According to DFT-r2SCAN, Cu1 O8 P2 Sr2 [C2/m] (at 300 K) has a phonon thermal conductivity of 3.0 W/(m·K), an isotope-pure lattice thermal conductivity (LTC) of 3.0 W/(m·K), a lattice thermal conductivity of a polycrystal with 100 nm grains of 2.4 W/(m·K), a lattice thermal diffusivity α_L of 1.5 mm²/s, an isochoric heat capacity Cv of 2.02 MJ/(m³ K) and a heat-capacity-weighted phonon–phonon linewidth in per cent of frequency of 2.6.
At the r2SCAN+U level, monoclinic BiCrO₃ (at 600 K) shows a lattice contribution to the thermal conductivity parallel to a of 2.0 W/(m·K), a lattice contribution to the b-axis thermal conductivity of 2.0 W/(m·K) and a κ_lat (c axis) of 1.8 W/(m·K).
According to DFT-r2SCAN, Co1 Cu1 S4 Sn1 [Imma] (at 300 K) has a phonon thermal conductivity of 7.5 W/(m·K), an isotope-pure lattice thermal conductivity (LTC) of 7.6 W/(m·K), a lattice thermal conductivity of a polycrystal with 100 nm grains of 3.5 W/(m·K), a lattice thermal diffusivity α_L of 3.6 mm²/s, an isochoric heat capacity Cv of 2.07 MJ/(m³ K) and a heat-capacity-weighted phonon–phonon linewidth in per cent of frequency of 1.7.
According to r2SCAN+rVV10, Ga1 S3 Si1 [P3̄1m] (at 300 K) has a lattice contribution to the thermal conductivity parallel to a of 4.4 W/(m·K), a lattice contribution to the b-axis thermal conductivity of 4.4 W/(m·K) and a κ_lat (c axis) of 1.7 W/(m·K).